First-principles data

formula; system; theory; remark; result
rearranged form of bare β-Si3N4(0001); one impact of a neutral 25 eV H atom, incident along the normal, aimed at a point 0.1 Å from the highest Si atom, on a line that passes 0.10 Å from Si 0.6 Å below the top and 1.66 Å from N at the top, slab at 0 K, depths below the host's highest atom, negative above it; r²SCAN molecular dynamics; "the pseudopotentials make the closest collision's repulsion too low; one trajectory, not a mean"; "E_kin,proj(t = 0.1 fs) 25.05 eV; E_kin,proj(t = 1 fs) 25.10 eV; E_kin,proj(t = 1.9 fs) 25.18 eV; E_kin,proj(t = 2.9 fs) 23.01 eV; E_kin,proj(t = 4 fs) 0.62 eV; E_kin,proj(t = 4.6 fs) 10.12 eV"
H-passivated Si(111) (one H per top Si) after 5.2 per nm² of H-to-F exchange; one impact of a neutral 50 eV Ar atom, normal incidence, aimed 0.1 Å from the highest Si atom, on a line passing 0.10 Å from an H 1.5 Å above the top and 0.10 Å from an Si at the top, slab at 0 K, depths below the host's highest atom, negative above it; r²SCAN molecular dynamics; one trajectory, not a mean; "E_kin,proj(t = 0.8 fs) 50.00 eV; E_kin,proj(t = 5 fs) 49.89 eV; E_kin,proj(t = 9.2 fs) 48.91 eV; E_kin,proj(t = 13.4 fs) 44.05 eV; E_kin,proj(t = 16.7 fs) 34.65 eV; E_kin,proj(t = 18.2 fs) 30.07 eV"
α-cristobalite SiO2(101) with 4.9 single silanols per nm², after adding 2.5 HCl per nm²; one impact of a neutral 25 eV Ar atom, incident along the normal, aimed at a point 0.1 Å from the highest Si atom, on a line that passes 1.16 Å from H 0.5 Å above the top and 0.81 Å from O 0.1 Å below the top, slab at 0 K, at the moment of the greatest force on the projectile; r²SCAN molecular dynamics; "the total energy wasn't well conserved; one trajectory, not a mean"; kinetic energy of the projectile 13.91 eV